DFT results

Formula, Symmetry, Functional, Volume [Å³ per atom]
trigonal Cs3Na2PuCl9, #164, r²SCAN+U, 32.2